[DFT (PBEsol)] rhombohedral Hf₅Ga₂N₃ in R3̄m: mean atomic volume = 14.3 Å^3/atom
[vdW-DF-C09] tetragonal BaTiO₃ in P4mm, -2.4% axial strain in the [110] direction: energy difference ΔE with respect to the unstrained lattice = 7.057 meV atom⁻¹, uniaxial stress (+ tensile, − compressive) = -7.325 GPa
[DFT (PBEsol)] Hf₄ZrSe₁₀, 2D form, +3% in-plane biaxial strain: ionization potential = 5.75 eV
[DFT (PBEsol)] tetragonal LiNaAl₂Se₄ in I4̄2m: C13 = 27.83 GPa, C33 = 57.26 GPa, C44 = 5.24 GPa, Poisson's ratio (Voigt–Reuss–Hill average) = 0.385
[r2SCAN meta-GGA] Ca3CoO in Pm-3m: density of states N(E) averaged over approximately EF ± 0.2 eV = 0.484 states/eV per atom, near-EF spin polarization = -0.01 %, C12 = 34.42 GPa, C44 = 37.19 GPa, largest atomic spin magnetic moment = 1.758 μ_B
[r2SCAN+D3(BJ)] monoclinic C₂₆H₁₂Cl₄GaSe₁₄ in P2₁/m: mean atomic volume = 16.6 Å^3/atom
[r2SCAN meta-GGA] tetragonal Mg₅CuNi₂O₈ in P4/mmm (remark: doubtful): formation energy per atom = -2.22 eV atom⁻¹
[HISS] orthorhombic YSn₃ in Cmcm, 2 GPa: density of states N(E) averaged over approximately EF ± 0.2 eV = 0.295 states/eV per atom